First-principles data

* CuLa3 [Pnma, no. 62], +1.5% biaxial strain in (001), no Poisson relaxation: DFT-r2SCAN density of states within about 0.4 eV of the Fermi level 1.220 states/eV per atom, energy relative to the unstrained cell 3.103 meV/atom, mean in-plane stress, positive in tension 1.079 GPa
* SnVZrSe6 [P3m1, no. 156]: rev-vdW-DF2 magnetic moment 0.1 μB/atom
* ZnPd3O6 [Cmmm, no. 65], -1% uniaxial deformation along [010]: DFT-r2SCAN onset of strong absorption (10 per μm) 1.503 eV, reflectance at 589 nm 45.00 %, refractive index at 589 nm 4.051, extinction coefficient at 589 nm 1.987, refractive index at 193 nm 1.517, extinction coefficient at 193 nm 1.604
* GaZn4Pt2Si [P-6, no. 174]: DFT-PBEsol density of states within about 0.4 eV of the Fermi level 0.162 states/eV per atom, energy relative to the P-6m2 order -16.95 meV/atom
* Ba2CoB2O6 [R-3m]: DFT-r2SCAN formation energy -2.6 eV/atom
* Ge2SiC [R-3m, no. 166], P = 0.5 GPa: rev-vdW-DF2 volume 18 Å³/atom
* C18H12N4 [P-1], at 1.5 GPa: PBEsol+D3 computed smallest direct gap 1.330 eV
* AlLuB2O6 [R-3, no. 148], biaxially strained by +0.8% in the (0001) plane: DFT-HSE06 onset of strong absorption (10 per μm) 8.139 eV, reflectance at 589 nm 7.002 %, refractive index at 589 nm 1.720, extinction coefficient at 589 nm 0.000, refractive index at 193 nm 1.897, extinction coefficient at 193 nm 0.000